Computed values

Sr₂₃BeHf₄O₃₂ (No. 65) | G0W0 with spin-orbit coupling | calculated band gap E_g 5.1 eV
Na₂Mg₃F₈ (No. 12) | r2SCAN+rVV10 | calculated band gap E_g 7.6 eV
ilmenite-type CuVO₃ (No. 148) | DFT-HSE06 | calculated band gap E_g 1.4 eV
ordered Mg₀.₈Zn₀.₂Se (No. 36) | DFT-HSE06 | calculated band gap E_g 3.4 eV